lead aluminum zirconium oxide (PbAl$_2$ZrO$_6$) in P4/mmm by SCAN (remark: doubtful) -> directional harmonic mean hole mass ⟨1/m$_h$*⟩⁻¹ 0.475 m_0